AuCdSn (space group F-43m); r2SCAN; formation energy from the elements -0.20 eV per atom